Within r2SCAN+rVV10, a C atom (in a molecule with no bond to the surface; bonded to 2 H and 2 C) of intact adsorbed Si(nPr)(OMe)3 on a-SiO2 with OH coverage of 4.1 nm⁻² (adsorbed at an areal density of 0.69/nm²) (remark: one small patch, and a learned potential made the glass; the surface is metastable, as it has a lower form) is found to have a C-H bond distance of 1.10 Å, a lower end of the C–C bond-length range of 1.52 Å, a largest bond length d(C–C) of 1.53 Å and a vertical offset Δz from the highest non-H atom of the pre-adsorption surface of -0.7 Å.